Computed values

With HSE06 on r2SCAN geometries, we obtain for ZnO:Ti (P63mc, [Ti] = 2.6×10²¹ cm⁻³, 6.25% of Zn sites) (neutral dopants repeated periodically, r2SCAN lattice constants of the undoped host, site symmetry m (Cs), SOC neglected) (remark: not checked against measurements; another form is close in energy, and other methods may prefer it) a theoretical average energy of the spin-majority Ti d gap state, referenced to the valence-band maximum of 2.27 eV, a theoretical bottom of the majority-spin Ti d level in the gap, above the valence band edge of 2.23 eV, a theoretical top of the majority-spin-channel Ti d defect band in the gap, referenced to the VBM of 2.33 eV, an electron filling of the spin-majority Ti d-derived gap level of 100 % and a localization on Ti of the majority-spin Ti d level in the gap of 84 %.